formula	space group	method	remark	calculated energy gap [eV]
Bi₃AsS₃	P2₁/m, monoclinic	HSE06 hybrid DFT	without spin-orbit coupling	0.74